First-principles data

trigonal Pt₂SSe₅V [No. 156] was studied in r2SCAN+D3(BJ), where its formation energy from the elements equals -0.58 eV/atom.
rhombohedral Au₂CuSn [No. 160] was studied in r2SCAN meta-GGA, where its formation energy from the elements equals 0.00 eV/atom.
monoclinic Co₄GeNi₄Si₃ [No. 6] was studied in HSE06 hybrid DFT (remark: doubtful: it includes the strain energy of another functional's geometry), where its formation energy from the elements equals -0.20 eV/atom.
Within PET-MAD-S 1.6 (machine-learned potential), MgBeCd4S6 [Cm] is found to have a formation energy from the elements of -1.03 eV/atom.
Within GAM, tetragonal FeLu₄Zn₃ [No. 123] is found to have a formation energy from the elements of -0.05 eV/atom.
Within DFT-LDA, tetragonal Fe₅Sn₇ [No. 107] (remark: doubtful: it includes the strain energy of another functional's geometry) is found to have a formation energy from the elements of 0.05 eV/atom.
Within DFT-LDA, monoclinic BiSbSe₄ [No. 12] (remark: doubtful: it includes the strain energy of another functional's geometry) is found to have a formation energy from the elements of -0.20 eV/atom.
Within DFT (PBEsol), tetragonal Fe₅MnPt₂ [No. 139] is found to have a formation energy from the elements of -0.01 eV/atom.
monoclinic CrFePt₂ [No. 12] was studied in r2SCAN meta-GGA (remark: doubtful: it includes the strain energy of another functional's geometry), where its formation energy from the elements equals -0.11 eV/atom.
tetragonal NiRh₄Ti₃ [No. 123] was studied in revTPSS (remark: doubtful: it includes the strain energy of another functional's geometry), where its formation energy from the elements equals -0.62 eV/atom.
tetragonal CaPt₃Sc₂ [No. 123] was studied in r2SCAN meta-GGA, where its formation energy from the elements equals -1.22 eV/atom.
tetragonal In₂PbSe₂Te₂ [No. 119] was studied in HSE06 hybrid DFT (remark: doubtful: it includes the strain energy of another functional's geometry), where its formation energy from the elements equals -0.33 eV/atom.